Computed values

PBEsol run on SnCdSSe [Pmmn] (remark: without LO-TO splitting) finished: highest optical phonon frequency at Γ = 192 cm⁻¹